Computed values

- NbPtGe in Pnma, (001) surface, 15.0 Å film: HSE06 hybrid DFT work function 4.57 eV
- Al3 As2 Ga1 P2 in P-4m2: GGA-PBEsol lattice constant a 3.938 Å, lattice constant c 11.13 Å
- Co2 Pd1 Sc3 in P4/mmm: r2SCAN meta-GGA magnetic moment 0.16 μB per atom
- Al1 I1 S1 in Pmn2_1: HSE06+D3(BJ) volume 28.1 Å³ per atom
- Hf6 In2 N1 in P-3m1: PET-OMat-S (machine-learned potential) volume 19.6 Å³ per atom
- In2 Nb1 Rh4 V3 in Amm2: r2SCAN meta-GGA energy of mixing from V2Rh2In and Nb2Rh2In in the I4/mmm structure 19.32 meV/atom
- Pt1 Te6 V2 in C2/m: HSE06+D3(BJ) calculated band gap 0.00 eV
- W2Mo2STe7 in P3m1, neutral Te vacancy (site 6 of 7), 36-atom cell: SOGGA calculated gap between filled and empty levels 0.050 eV
- As1 Ga5 P2 Sb2 in Imm2: MACE-MPA-0 (machine-learned potential) bulk modulus 60 GPa
- V3Se4 in C2/m, (110) surface, 6.4 Å film: r2SCAN meta-GGA (remark: not the ground state) magnetic moment 1.00 μB per atom
- Ag1 Ge4 Ni3 Y2 in C222, substitutional aluminum on the germanium site (site 2 of 3), 1 in every 12 substituted: PET-OMat-S (machine-learned potential) substitution energy -0.23 eV
- Pb1 Yb1 Zn1 in P6_3mc: r2SCAN+rVV10 (remark: doubtful) density of states within about 0.2 eV of the Fermi level 1.002 states/eV per atom
- ordered Sn0.75Si0.25O2 in Immm: SevenNet-l3i5 (machine-learned potential) shear modulus (Hill average) 90.26 GPa, Young's modulus (Hill average) 232.9 GPa, Poisson's ratio (Hill average) 0.290, longitudinal speed of sound in a polycrystal 7.016 km/s, transverse speed of sound in a polycrystal 3.813 km/s, elastic Debye temperature 562.5 K
- Al4 As2 P1 Sb1 in I-4: PET-OMat-S (machine-learned potential) bulk modulus 65 GPa
- Mg1 O6 W2 in Pmn2_1, substitutional nitrogen on the oxygen site (site 1 of 4), 1 in every 24 substituted: HSE06 hybrid DFT density of states within about 0.4 eV of the Fermi level 0.247 states/eV per atom
- Cs2PtF6 in P-3m1, (11-20) surface, 6.2 Å film: DFT-LDA surface energy 0.45 J/m²
- Rh3 W1(10-10) surface in P6_3/mmc, 4.7 Å thin film: r2SCAN+SOC (remark: doubtful: it includes the strain energy of another functional's geometry) surface energy 2.58 J/m²
- Mo3 Nb1 S2 Se6 in P3m1, neutral molybdenum vacancy (site 3 of 3), supercell size: 36 atoms, reference: pure elements: r2SCAN+rVV10 formation energy 5.79 eV
- ordered Sc0.875Al0.125N in P2/m, neutral scandium vacancy (site 2 of 5), supercell of 32 atoms: r2SCAN meta-GGA (remark: doubtful: the moment doesn't fit the electron count, so bands are partly filled on this k-mesh) net spin moment of the cell 1.69 μB, largest spin moment on one atom 0.193 μB
- Ca1 Cl1 In1 O2(100) surface in C2/m, 5.4 Å thin film: DFT-LDA calculated smallest direct gap 1.119 eV
- F6 In1 Sc1 Sn1 in P3, ultrathin sheet, 1-layer: r2SCAN+rVV10 (remark: doubtful) calculated smallest direct gap 4.349 eV
- Ba3 Cu2 O5(010) surface in Immm, 4.0 Å thin film: HSE06 hybrid DFT calculated smallest direct gap 0.641 eV
- cubic Y2O3 in Ia-3, V substituting for Y (site 1 of 2), 1 in 16: PBEsol+DMFT largest lasting moment of a d shell in the paramagnet 1.969 μB, largest instantaneous moment of a d shell 2.142 μB
- Ge1 Rh2 Si1 Sr2 in P4mm, substitutional potassium on the strontium site (next to 4 Rh and 4 Si), 1 in every 8 substituted: HISS density of states within about 0.4 eV of the Fermi level 0.416 states/eV per atom